First-principles data

With r2SCAN meta-GGA, we obtain for Al$_{3}$CoZr$_{2}$ (space group No. 166) a largest atomic magnetic moment of 1.52 Bohr magnetons, a net magnetization of 0.00 T, a magnitude of the spin polarisation P at the Fermi energy of 0.00 % and an energetic preference for ferromagnetism over the lowest-lying alternative ordering of -43 meV per magnetic atom.
Calculations on KScS2 (space group R-3m) with r2SCAN+rVV10 yield a mass density of 2.71 g cm⁻³ and a cohesive energy of the solid of 4.88 eV per atom.
Calculations on AlCa$_{3}$NaAs$_{2}$Se$_{2}$ (space group No. 10) with r2SCAN+rVV10, harmonic yield a lowest optical phonon frequency ω$_{opt}$(Γ) in r2SCAN (< 0 if imaginary) of 63 cm⁻¹, a r2SCAN wavenumber of the highest optical mode at Γ excluding the non-analytical term of 363 cm⁻¹, a lowest wavenumber of the cell-doubling phonons calculated with r2SCAN (negative if imaginary) of 36 cm⁻¹, a r2SCAN imaginary soft-mode frequency (most negative value, 0 if none) of 0 cm⁻¹, a highest frequency in the r²SCAN phonon dispersion of 370 cm⁻¹ and a phonon DOS centroid (r2SCAN) of 172 cm⁻¹.
With r2SCAN meta-GGA, we obtain for a neutral missing nitrogen atom (v$_{\mathrm{N}}$) in Y$_{2}$Gd$_{5}$CaN$_{8}$ (space group No. 139) a change in total cell magnetization due to one vacancy of 2.99 Bohr magnetons.
With r2SCAN meta-GGA, we obtain for PtLa (space group No. 63) a shear modulus of 22 GPa and a Young's modulus of 61 GPa.
Calculations on Nb$_{2}$HfC$_{3}$(0 1 0) (space group No. 71) with r2SCAN meta-GGA yield a surface energy γ of 1.69 J m-2.
Calculations on Li2ZnSiS4 (space group Pc) with r2SCAN meta-GGA yield a formation energy per atom of -1.18 eV per atom.
With r2SCAN meta-GGA, we obtain for Zn$_{3}$Ir$_{3}$Ni$_{2}$ (space group No. 38) a mass density of 14.05 g cm⁻³, a formation energy with respect to competing phases of 143 meV per atom, a cohesive energy of the solid of 4.44 eV per atom and a DOS at the Fermi level of 0.75 per eV per atom.
Calculations on V$_{2}$BeSi$_{21}$O$_{48}$ (space group No. 5) with derived from HSE06, and from the study of self-trapping (r2SCAN+rVV10, with the carrier's self-interaction removed), with any spin-orbit correction yield a computed energy gap, corrected for any spin-orbit coupling, minus the depth of the self-trapped hole (STH) state measured from the VBM of 1.88 eV.
Calculations on NiSbO4 (space group Cmmm) with r2SCAN meta-GGA yield a magnetic moment per atom of 0.17 Bohr magnetons per atom.
With HSEsol, we obtain for Ba4SnO6 (space group R-3c) a computed smallest direct band-gap energy E$_{g}$,dir of 4.19 eV, a computed band gap including spin-orbit coupling of 4.18 eV, a mass density of 6.61 g cm⁻³ and a formation energy with respect to competing phases of 27 meV per atom.
With r2SCAN meta-GGA, we obtain for Sc$_{8}$Si$_{5}$ (space group No. 140) a computed band-gap energy of 0.00 eV.